According to r2SCAN+rVV10 with HSE06 band edges, hexagonal ZnO(11-20)/mullite-type Bi2Al4O9(010) has a ΔEv (film relative to the substrate) of -0.0246 eV and a ΔEc (film relative to the substrate) of -1.36 eV.
At the r2SCAN+rVV10 with HSE06 band edges level, rock-salt KF(100)/tetragonal PbTiO3(210) shows a ΔEv (film relative to the substrate) of -3.98 eV and a ΔEc (film relative to the substrate) of 1.56 eV.
According to r2SCAN+rVV10 with HSE06 band edges, cubic CaS(100)/tetragonal LaOF(100), coincidence cell 3 has a ΔEv (film relative to the substrate) of 2.13 eV and a ΔEc (film relative to the substrate) of -0.871 eV.
At the r2SCAN+rVV10 with HSE06 band edges level, R-3c InF3(01-12) on Fd-3m ZnGa2O4(111) shows a ΔEv (film relative to the substrate) of -4.62 eV and a ΔEc (film relative to the substrate) of -2.60 eV.
According to r2SCAN+rVV10 with HSE06 band edges, cubic CaO(100)/wolframite NiWO4(010) has a ΔEv (film relative to the substrate) of 0.673 eV and a ΔEc (film relative to the substrate) of 2.10 eV.
According to r2SCAN+rVV10 with HSE06 band edges, trigonal SiO2(10-10)/pyroxene-type BiGaO3(100), coincidence cell 2 has a ΔEv (film relative to the substrate) of -1.72 eV and a ΔEc (film relative to the substrate) of 3.21 eV.
At the r2SCAN+rVV10 with HSE06 band edges level, cubic KBr(110)/orthorhombic Ba2ZnAs2(010) shows a ΔEv (film relative to the substrate) of -3.87 eV and a ΔEc (film relative to the substrate) of 0.531 eV.
According to r2SCAN+rVV10 with HSE06 band edges, P-3m1 Pd3P2S8(0001) on P63/mmc BN(0001) has a ΔEv (film relative to the substrate) of -0.330 eV and a ΔEc (film relative to the substrate) of -3.32 eV.
At the r2SCAN+rVV10 with HSE06 band edges level, Fd-3m Bi2Sn2O7(110) on P21/c Ba2TiO4(10-1) shows a ΔEv (film relative to the substrate) of -0.482 eV and a ΔEc (film relative to the substrate) of -2.74 eV.
According to r2SCAN+rVV10 with HSE06 band edges, rock-salt MgO(100)/tetragonal NaMgAs(001), coincidence cell 2 has a ΔEv (film relative to the substrate) of -3.37 eV and a ΔEc (film relative to the substrate) of 1.57 eV.
At the r2SCAN+rVV10 with HSE06 band edges level, brownmillerite Ba2In2O5(100)/cubic BaSnO3(100) shows a ΔEv (film relative to the substrate) of 2.19 eV and a ΔEc (film relative to the substrate) of 1.78 eV.
At the r2SCAN+rVV10 with HSE06 band edges level, monoclinic HfO2(11-1)/X1-La2SiO5(010) shows a ΔEv (film relative to the substrate) of 0.181 eV and a ΔEc (film relative to the substrate) of -0.396 eV.
At the r2SCAN+rVV10 with HSE06 band edges level, rock-salt MgO(100)/marcasite-type OsSb2(110), coincidence cell 3 shows a ΔEv (film relative to the substrate) of -1.55 eV and a ΔEc (film relative to the substrate) of 4.25 eV.
At the r2SCAN+rVV10 with HSE06 band edges level, zinc-blende ZnTe(110)/rhombohedral Ba2BiSbO6(10-14) shows a ΔEv (film relative to the substrate) of 1.71 eV and a ΔEc (film relative to the substrate) of 1.04 eV.
According to r2SCAN+rVV10 with HSE06 band edges, Pm-3m KMgF3(100) on I4/mmm La2O2Te(101), fit 2 has a ΔEv (film relative to the substrate) of -5.52 eV and a ΔEc (film relative to the substrate) of 1.66 eV.
At the r2SCAN+rVV10 with HSE06 band edges level, cubic NaCl(100)/tetragonal Ba2CaWO6(110) shows a ΔEv (film relative to the substrate) of -0.641 eV and a ΔEc (film relative to the substrate) of 1.80 eV.
At the r2SCAN+rVV10 with HSE06 band edges level, Fm-3m NaF(100) on Fm-3m PbSe(100) shows a ΔEv (film relative to the substrate) of -4.74 eV and a ΔEc (film relative to the substrate) of 3.78 eV.
According to r2SCAN+rVV10 with HSE06 band edges, cubic ZnS(110)/monoclinic HfSe3(001), coincidence cell 2 has a ΔEv (film relative to the substrate) of -1.03 eV and a ΔEc (film relative to the substrate) of 1.54 eV.
At the r2SCAN+rVV10 with HSE06 band edges level, cubic KCl(100)/orthorhombic Si2CN4(100) shows a ΔEv (film relative to the substrate) of -1.41 eV and a ΔEc (film relative to the substrate) of -0.580 eV.
According to r2SCAN+rVV10 with HSE06 band edges, cubic PbTe(110)/cubic InSb(110), coincidence cell 2 has a ΔEv (film relative to the substrate) of -0.396 eV and a ΔEc (film relative to the substrate) of -0.100 eV.
According to r2SCAN+rVV10 with HSE06 band edges, cubic BaZrO3(110)/tetragonal PtS(101) has a ΔEv (film relative to the substrate) of -2.86 eV and a ΔEc (film relative to the substrate) of 0.256 eV.
At the r2SCAN+rVV10 with HSE06 band edges level, TiO2(100) (P4_2/mnm)/hexagonal Si3N4(11-20), coincidence cell 3 shows a ΔEv (film relative to the substrate) of -0.412 eV and a ΔEc (film relative to the substrate) of -2.83 eV.
According to r2SCAN+rVV10 with HSE06 band edges, cubic SrCl2(111)/tetragonal AgGaSe2(110) has a ΔEv (film relative to the substrate) of -2.87 eV and a ΔEc (film relative to the substrate) of 2.39 eV.
According to r2SCAN+rVV10 with HSE06 band edges, cubic NaF(100)/orthorhombic Ca3SiO(001) has a ΔEv (film relative to the substrate) of -7.77 eV and a ΔEc (film relative to the substrate) of 0.509 eV.